formula  symmetry  case  functional  result
Ba1 P1 Ru1  P4/nmm  -  GAM  D(E) averaged from about 0.2 eV below to about 0.2 eV above E<sub>F</sub> 0.560 states/eV per atom
Pd4PtAg4  I4/mmm  -  AM05  D(E) averaged from about 0.2 eV below to about 0.2 eV above E<sub>F</sub> 0.518 states/eV per atom
Ga3AlPBi3  Pmm2  on the lattice of Ga3AlPSb3  r²SCAN  D(E) averaged from about 0.2 eV below to about 0.2 eV above E<sub>F</sub> 0.025 states/eV per atom
Pd1 Rh2 Ti1  P4/mmm  -  LAK  D(E) averaged from about 0.2 eV below to about 0.2 eV above E<sub>F</sub> 0.864 states/eV per atom; mean Fermi speed 3.821 10⁵ m/s
Co2 Ge2 La1 Zr1  P-3m1  -  optPBE-vdW  D(E) averaged from about 0.2 eV below to about 0.2 eV above E<sub>F</sub> 0.746 states/eV per atom
Ag1 Pd1 Y2  P4/mmm  -  HSE03  D(E) averaged from about 0.2 eV below to about 0.2 eV above E<sub>F</sub> 0.605 states/eV per atom
Mo1 Zr2  C2/m  lattice fixed to that of Ti<sub>2</sub>Mo  r²SCAN  D(E) averaged from about 0.2 eV below to about 0.2 eV above E<sub>F</sub> 1.077 states/eV per atom; mean Fermi speed 4.616 10⁵ m/s; free-carrier plasma energy averaged over all directions 7.180 eV; direction-averaged ρλ 5.666 10⁻¹⁶ Ω m²
L12 NbRu<sub>3</sub>  Pm-3m  (111)-plane biaxial strain: -1.6%  HSE06  D(E) averaged from about 0.2 eV below to about 0.2 eV above E<sub>F</sub> 0.857 states/eV per atom; mean Fermi speed 6.207 10⁵ m/s; strain energy 15.23 meV per atom; mean in-plane stress (negative in compression) -11.05 GPa